Calculations on Mg2SrBaSeS3 [#25] with WC (remark: doubtful: it includes the strain energy of another functional's geometry) yield a Ba2Mg2SeS3–Sr2Mg2SeS3 mixing energy (Pmm2 endmembers as reference) of 9.453 meV per atom.